Compound; Case; Functional; Remark; Result
amorphous InGaZnO4 (cooled at 3 K/ps); "O atom (bonded to 1 Ga and 3 Zn; 3.26 Å from the defect) at an O vacancy holding one H (charge -1; as H on metal; the missing O was bonded to 2 In and 1 Zn; nearest metals Zn at 1.4 Å, Ga at 1.5 Å, In at 2.4 Å, Zn at 2.9 Å and Zn at 3.5 Å)"; HSE06 on r2SCAN geometries; "such values missed their lab check; a learned potential made the glass; metals trap two of the electrons, and in HSE06 such forms are almost never as stable as charge +1; the sign means little, as η is near 1"; C_Q(¹⁷O) -2.66 MHz
MoO(C₆H₆)* → Mo(C₆H₆)* + O* on Mo(321); -; rev-vdW-DF2; this method puts whole depositions too far uphill; ΔE_rxn (species adsorbed separately) 0.24 eV
mono-H-terminated Si(111), one H per top-layer Si; etch step (*Si)GeH(OH)2 → *SiH + Ge(OH)2(g) (Ge(OH)2 leaving), 1.15 nm² supercell; RPBE//r2SCAN+rVV10; not checked against measurements; ΔE_rxn (to adsorbed products) 0.09 eV
Cr–Pt pair (neutral atoms, isolated); ΔE = E_pair − ΣE_atom, lowest electronic state identified; scalar-relativistic Hartree-Fock; "not checked against measurements; lacks spin-orbit coupling, which matters here"; "pair potential V(r) at r = 1 Å 149.3 eV; pair potential V(r) at r = 1.1 Å 92.89 eV; pair potential V(r) at r = 1.2 Å 58.88 eV; pair potential V(r) at r = 1.3 Å 38.11 eV; pair potential V(r) at r = 1.4 Å 25.16 eV; pair potential V(r) at r = 1.5 Å 16.58 eV"
gas-phase reaction GeMe3(OtBu) → GeMe3(OH) + Me2C=CH2; -; ωB97M-V//PBE0-D3(BJ); not checked against measurements; "ΔH_298K for the reaction 58.0 kJ/mol; reaction Gibbs free energy at 298 K and 1 bar 1 kJ/mol; reaction Gibbs free energy at 500 K and 1 bar -39 kJ/mol; reaction Gibbs free energy at 700 K and 1 bar -78 kJ/mol"
the gas-phase reaction TiCl3Br → TiCl2Br + Cl; -; CCSD(T)//PBE0-D3(BJ); -; ΔH_diss(298 K) of the bond 375.1 kJ/mol
(0001) surface of β-Si₃N₄ bearing 6.0 OH and 6.0 NH per nm²; recoil ejection of Si(OH) from the surface, T = 0 K, supercell area 1.50 nm², outward normal recoil of the whole Si(OH) species, with its Si atom 1.31 Å deeper than the topmost atom and 3 Si–N bonds to the surface; PBEsol on r2SCAN geometries; not checked against measurements; neutral Si(OH) removal energy at frozen geometry 13.36 eV
amorphous Al2O3 with 7.2 OH per nm²; "reaction O-[C3H9Si]* + GaCl3 → O-GaCl2* + [C3H9Si]Cl at a full inhibitor layer of (dimethylamino)trimethylsilane (bound by SiMe3(NMe2) + H* → SiC3H9* + C2H7N; 2.7 per nm²), 1.11 nm² cell, gas at 10 Pa"; transition-state theory on r2SCAN+rVV10; "not checked against measurements; one patch of a glass that a learned potential made; the slab has a lower form; with estimated vibrations"; "log10(ν / s⁻¹) of the reaction out of the adsorbed state at 250 °C 13.1; log10 of the rate constant from the adsorbed state in s⁻¹ at 250 °C -2.5"
polar orthorhombic (Pca21) Hf0.5Zr0.5O2 with Ti on 6.25% of the cation sites; stress-free, one quasi-random Hf15Zr15Ti2O64 cell, single domain, axis 1 the long one and 3 along the polarization as counted from fluorite; DFT-HSE06; not checked against measurements; "e33 -1.71 C/m²; e31 -2.96 C/m²; e32 -2.03 C/m²; e15 -0.55 C/m²; e24 0.53 C/m²"
gas-phase reaction SiMe3(NHSiMe3) + H2O → SiMe3(OH) + SiMe3(NH2); -; r2SCAN-D4//PBE0-D3(BJ); "not checked against measurements; the barrier from the reactants' complex may be much higher"; one-step activation enthalpy at 298 K relative to the separated reactants 99.5 kJ/mol
gaseous HfH3Cl; name: chlorotrihydridohafnium; ωB97X-D3(BJ); -; "q_Hirshfeld(Hf) 0.71 e; Hirshfeld net atomic charge on each hydrogen -0.18 e; q_Hirshfeld(Cl) -0.17 e"
CoSi₂(111) without adsorbates, its outer trilayer consisting of one Co plane between two Si planes; "C atom (bonded to 3 H and C; one of 2 alike) of intact adsorbed AlMe2(OiPr), at a coverage of 0.91/nm²"; RPBE ΔSCF on r2SCAN+rVV10 geometries; "not checked against measurements; at best metastable, as a reacted form is lower"; core-level C 1s binding-energy shift (relative to C bonded to 3 H and C in gaseous AlMe2(OiPr), after adding the adsorbate-free surface's work function) -0.50 eV